Computed values

GePb3C3Sn in R3m, No. 160 was studied in HSE06, where its lowest optical phonon at the zone centre (negative if imaginary) equals 28.99 cm⁻¹.